Computed values

Crystal & System & Method & Remark & Result \\
\hline
*MoO$_2$Br$_2$ → *MoOBr$_2$ + *O on Mo(321) predosed with aluminum to 5.4 atoms nm⁻² & slab cell with a surface area of 1.11 nm² & optB88-vdW//rev-vdW-DF2 & the same calculation in rev-vdW-DF2 missed its lab check on clean surfaces' barriers & transition-state energy relative to the gas-phase reactant -5.19 eV; change in transition-state energy from the clean surface, with both energies relative to the gas 0.97 eV \\
the reaction RuCp2* → Ru(Cp)* + (Cp)* on Ru(10-15) precovered with 1.8 (Cp) per nm² & 1.69 nm² cell & rev-vdW-DF2 & this method missed its lab check on clean surfaces' barriers & transition-state energy relative to the gas-phase reactant -2.40 eV \\
the reaction SiCl4* → SiCl3* + Cl* on Si-terminated Mo3Si(110) precovered with 5.9 I per nm² & 1.35 nm² cell & RPBE//rev-vdW-DF2 & the layer rearranges into a higher form than its reference, and a lower one may exist; DFT didn't follow the whole path & transition-state energy relative to the gas-phase reactant 4.23 eV \\
N$_2$H$_4$* decomposition to 2 NH$_2$* on the (211) surface of rhodium already carrying 1.7 cyclopentadienyl (Cp) groups per square nanometer & slab cell with a surface area of 1.78 nm² & rev-vdW-DF2 & this method missed its lab check on clean surfaces' barriers; the search may have missed a lower arrangement of the layer; any barrier to entering the layer is left out & transition-state energy relative to the gas-phase reactant -1.13 eV \\
cleavage of SiHCl$_3$* into SiHCl$_2$* + Cl* on a tetragonal MoSi$_2$(112) slab terminated by Si and pre-covered by 4.0 PF$_3$ per nm² & slab cell with a surface area of 1.24 nm² & rev-vdW-DF2 & this method missed its lab check on clean surfaces' barriers; the layer has a lower arrangement that the search missed; the search may have missed a lower arrangement of the layer; any barrier to entering the layer is left out; only an estimate, as no saddle converged & transition-state energy relative to the gas-phase reactant 0.24 eV \\
reaction H2O2* → 2 OH* on Ir(111) precovered with 1.9 hfac per nm² & 1.61 nm² cell, hfac: hexafluoroacetylacetonate & RPBE//rev-vdW-DF2 & the saddle has no imaginary mode on a rigid slab; any barrier to entering the layer is left out; the saddle is mainly another motion than the bond's breaking & transition-state energy relative to the gas-phase reactant 0.33 eV \\
elementary reaction SiHCl$_3$* → SiHCl$_2$* + Cl* on Si-terminated WSi$_2$(112) (tetragonal phase) at a preadsorbed Si coverage of 14.5 nm⁻² & slab cell with a surface area of 1.24 nm² & r2SCAN+rVV10//rev-vdW-DF2 & the same calculation in rev-vdW-DF2 missed its lab check on clean surfaces' barriers; the search may have missed a lower arrangement of the layer; the saddle is mainly another motion than the bond's breaking & transition-state energy relative to the gas-phase reactant 0.01 eV \\
reaction Ru(dmbd)(CO)3* → Ru(CO)3* + dmbd* on Al-terminated RuAl(100) precovered with 1.9 CH3CH(CH2)CH3 per nm² & 1.61 nm² cell, dmbd: 2,3-dimethylbutadiene & RPBE//rev-vdW-DF2 & any barrier to entering the layer is left out; DFT didn't follow the whole path & transition-state energy relative to the gas-phase reactant 0.69 eV \\
Al(CH$_3$)$_2$Cl* → Al(CH$_3$)Cl* + CH$_3$* step on an Al-terminated θ-CuAl$_2$(001) slab carrying 2.2 co-adsorbed hfac per nm² & 1.83 nm² cell, hfac: hexafluoroacetylacetonate & rev-vdW-DF2 & this method missed its lab check on clean surfaces' barriers; the layer has a lower arrangement that the search missed; counts from the reactant's rearranged layer; the top may be too high, as its layer is in a higher form than the reactant's; the search may have missed a lower arrangement of the layer & transition-state energy relative to the gas-phase reactant -0.33 eV \\
elementary step Co(CO)$_4$* → Co(CO)$_3$* + CO* over the Co/Si termination of CoSi(100) after deposition of 20.5 Co atoms per nm² & slab cell with a surface area of 1.17 nm² & r2SCAN+rVV10//rev-vdW-DF2 & the same calculation in rev-vdW-DF2 missed its lab check on clean surfaces' barriers; the energy of spin polarization is rev-vdW-DF2's; the slab's lower magnetic state isn't used; the top lies below the separated reactants or products & transition-state energy relative to the gas-phase reactant -5.42 eV \\
SiH$_2$Cl$_2$(ads) → SiH$_2$Cl(ads) + Cl(ads) on NiSi$_2$(111) (Si termination, Si precoverage 15.6 nm⁻²) & slab cell with a surface area of 1.15 nm² & RPBE//rev-vdW-DF2 & - & transition-state energy relative to the gas-phase reactant 1.05 eV; change in transition-state energy from the clean surface, with both energies relative to the gas 0.01 eV \\
surface step Ni(CO)$_4$(ads) → Ni(CO)$_3$(ads) + CO(ads) on Al/Ni-terminated NiAl(110) with a preadsorbed CO coverage of 4.3 nm⁻² & slab cell with a surface area of 0.94 nm² & r2SCAN+rVV10//rev-vdW-DF2 & the same calculation in rev-vdW-DF2 missed its lab check on clean surfaces' barriers; any barrier to entering the layer is left out & transition-state energy relative to the gas-phase reactant -1.84 eV \\
reaction Ti(CH3)Cl3* → Ti(CH2)Cl3* + H* on Al-terminated γ-TiAl(110) precovered with 3.7 CH3CH(CH2)CH3 per nm² & slab cell with a surface area of 1.37 nm² & rev-vdW-DF2 & this method missed its lab check on clean surfaces' barriers; the barrier may be too high, as the path starts above the reactants' lowest state; the surface itself rearranges; the layer rearranges into a higher form than its reference, and a lower one may exist; may include a further rebuilding of the surface; any barrier to entering the layer is left out & transition-state energy relative to the gas-phase reactant 0.10 eV \\
the reaction SiH3N(CH3)2* → SiH2N(CH3)2* + H* on Si-terminated C54-TiSi2(111) precovered with 1.7 C6H6 per nm² & 1.82 nm² cell & optB88-vdW//rev-vdW-DF2 & the same calculation in rev-vdW-DF2 missed its lab check on clean surfaces' barriers; any barrier to entering the layer is left out & transition-state energy relative to the gas-phase reactant -0.99 eV \\
the reaction SiH4* → SiH3* + H* on Si-terminated TaSi2(10-12) precovered with 17.7 Ta per nm² & 1.53 nm² cell & RPBE//rev-vdW-DF2 & the layer has a lower arrangement that the search missed & transition-state energy relative to the gas-phase reactant -2.14 eV \\